{"compound": "amorphous InGaZnO4", "system": "O atom (bonded to 1 In, 1 Ga and 1 Zn; 3.63 Å from the defect) at interstitial H (charge +1; as a hydroxyl; nearest metals Ga at 2.4 Å, Zn at 2.6 Å, Ga at 2.6 Å, Ga at 3.1 Å and Zn at 3.1 Å)", "method": "HSE06 on r2SCAN geometries", "remark": "such values missed their lab check; a learned potential made the glass", "¹⁷O QCC (C_Q) [MHz]": 5.08}
{"compound": "Si", "system": "O_Si, charge -1, 1 unpaired electron, O relaxed off the site, like an interstitial beside a vacancy, no free-carrier scattering, 1e20 defects/cm³", "method": "r2SCAN + T-matrix and Boltzmann transport", "remark": "this method missed its lab check on dopants that give free carriers; leaves out scattering by the defect's spin or reorientation", "average rate of phonon scattering by defects at 1 THz from bond-stiffness changes alone [ns⁻¹]": 0.39, "average rate of phonon scattering by defects at 1.5 THz from bond-stiffness changes alone [ns⁻¹]": 2.6, "average rate of phonon scattering by defects at 2 THz from bond-stiffness changes alone [ns⁻¹]": 14, "average rate of phonon scattering by defects at 3 THz from bond-stiffness changes alone [ns⁻¹]": 220, "average rate of phonon scattering by defects at 4 THz from bond-stiffness changes alone [ns⁻¹]": 160, "average rate of phonon scattering by defects at 6 THz from bond-stiffness changes alone [ns⁻¹]": 160}
{"compound": "amorphous SiO2 with 4.1 OH groups/nm²", "system": "Al atom (bonded to 3 Cl, and to O of the surface) of intact adsorbed AlCl3, coverage 0.69 per nm²", "method": "HSE06 ΔSCF on r2SCAN+rVV10 geometries", "remark": "not checked against measurements; one small patch, and a learned potential made the glass; the surface is metastable, as it has a lower form", "E_B(Al 2p3/2) − E_B(Al 2p3/2 of Al bonded to 3 Cl in gas-phase AlCl3) [eV]": -1.54}
{"compound": "OH-terminated m-HfO2(-111) (terminal OH: 2.3 nm⁻², bridging OH: 2.3 nm⁻²)", "system": "Br atom (in Br3Hf; bonded to Hf) of reacted HfBr4 (split into Br3Hf (on Hf and O) and Br (on Hf)), coverage 0.76 per nm²", "method": "PBEsol ΔSCF on r2SCAN+rVV10 geometries", "remark": "its lab check passed, but had no case like this; other products may be lower", "Br 3d5/2 XPS peak position on a binding-energy scale zeroed at the adsorbate-free surface's vacuum level and calibrated with one measured line [eV]": 74.04}
{"compound": "•Si≡N3 defect near the interface of Si3N4 on polar-face GaN", "system": "5.1 Å into the amorphous Si3N4 from interface 2, the N face, (000-1), of GaN against Si3N4, total charge 0, reaction: Si• + HF → Si-F + H", "method": "LC-ωPBE", "remark": "one path at one site in one model; the start was held apart, and is no minimum; the path dips below its start; not checked against measurements", "energy difference between final and initial states, E_f − E_i [eV]": -0.38}
{"compound": "bare W(110)", "system": "MoF6 adsorbed, 1.13 nm² cell", "method": "r2SCAN+rVV10", "d_min(F_molecule–W_surface) [Å]": 2.05, "d_min(Mo_molecule–W_surface) [Å]": 3.19, "maximum Mo-F bond elongation upon adsorption [%]": 15, "adsorbate net charge from Bader analysis [e]": -1.70}
{"compound": "clean Cu(111) surface", "system": "reaction HfCp(NMe2)3 → Hf(C5H5)(NMe2)2* + NMe2* (HfCp(NMe2)3 = (cyclopentadienyl)tris(dimethylamido)hafnium) at a full inhibitor layer of ethanol (bound by EtOH → C2H5O* + ½ H2; 4.7 per nm²), less one molecule per cell,, 1.48 nm² cell, gas at 10 Pa", "method": "transition-state theory on rev-vdW-DF2//r2SCAN+rVV10", "remark": "not checked against measurements; a product has no bond to the surface, and might desorb; an unconfirmed saddle; includes a rearrangement of the surface; the inhibitors move aside, over an unknown barrier; the product can fall back, so it assumes a further step that takes 1 s; with estimated vibrations", "base-10 logarithm of the per-site net rate in s⁻¹ at 150 °C, assuming no competing reactions": -8.7, "base-10 logarithm of the per-site net rate in s⁻¹ at 250 °C, assuming no competing reactions": -10.3, "base-10 logarithm of the per-site net rate in s⁻¹ at 350 °C, assuming no competing reactions": -11.4}
{"compound": "O-precovered Mo(110) (0.5 ML, 3-fold hollows, 2×1 overlayer)", "system": "reaction Si2Cl6 → SiCl3* + SiCl3* (dissociative adsorption; SiCl3 = trichlorosilyl), 1.12 nm² cell", "method": "r2SCAN+rVV10", "ΔE_ZPE of the product state, referenced to the separated reactants [eV]": 0.05}
{"compound": "Ru(cyclo[C(CHCH3)CHCHCHCHCH])(CH2CHCHCH2) adsorbed on Ru(10-11)", "method": "RPBE//rev-vdW-DF2", "remark": "the same calculation in rev-vdW-DF2 missed its lab check; a bond is so stretched that an adsorbate may be little more than its pieces", "E_form (ref. Ru(s), CH4(g), H2(g)) [eV]": 12.79}
{"compound": "alpha-Al2O3", "space_group": "R-3c", "system": "Si on Al's site, with the pure elements as reservoirs", "method": "r2SCAN with HSE06 band edges", "remark": "not checked against measurements", "formation energy with the Fermi level at midgap [eV]": 2.06, "stable charge state q at midgap E_F [e]": 1}
{"compound": "amorphous indium zinc oxide (In:Zn = 2:1 in atomic ratio) with interstitial hydrogen", "system": "mean over samples, Fermi level at the conduction band minimum, against ½H2", "method": "HISS", "remark": "a learned potential made the glass; not checked against measurements", "formation energy at the most stable site in charge state +1 [eV]": -1.32, "formation energy of the charge -1 defect at its most stable site, with only hydrides counted in the -1 state [eV]": 0.50}